aminated monoclinic HfO₂(001) with 3.8 bridging NH₂ per 100 Å² and 3.8 bridging OH per 100 Å², one impact of a neutral 25 eV Ar atom, along the surface normal, aiming point 0.1 Å from the uppermost Hf atom, trajectory missing H 1.2 Å above the top by 1.90 Å and N 0.4 Å above the top by 1.82 Å, 0 K slab, depth d > 0 below the host's highest atom, d < 0 above it by r2SCAN molecular dynamics (remark: one trajectory, not a mean) -> projectile depth in the 37.6 fs snapshot -0.72 Å, projectile depth in the 46.6 fs snapshot -1.20 Å, projectile depth in the 55.6 fs snapshot -1.73 Å, projectile depth in the 64.6 fs snapshot -2.27 Å, projectile depth in the 73.6 fs snapshot -2.81 Å, projectile depth in the 82 fs snapshot -3.32 Å
α-quartz SiO2(0001) with 9.7 geminal silanols per nm², after adding 2.8 HCl per nm², one impact of a neutral 50 eV Ar atom, incident along the normal, on a line that passes 1.88 Å from Cl 2.1 Å above the top and 0.48 Å from H 0.6 Å above the top, slab at 0 K, at the moment of the greatest force on the projectile by r2SCAN molecular dynamics (remark: the slab is thin for this impact; one trajectory, not a mean) -> projectile depth d below the host's uppermost atom (d < 0 above it) -1.09 Å
single-layer WSe₂, one impact of a neutral 25 eV H atom, normal impact, line of incidence missing the top Se by 0.51 Å and the W 1.7 Å below the top by 1.48 Å, substrate at 0 K, z measured downward from the highest host atom, z < 0 above by r2SCAN molecular dynamics (remark: the pseudopotentials make the closest collision's repulsion too low; one trajectory, not a mean) -> projectile depth in the 6.2 fs snapshot -0.28 Å, projectile depth in the 7.4 fs snapshot -0.21 Å, projectile depth in the 7.7 fs snapshot -0.24 Å, projectile depth in the 8.9 fs snapshot -0.56 Å, projectile depth in the 10.8 fs snapshot -1.24 Å, projectile depth in the 13.6 fs snapshot -2.28 Å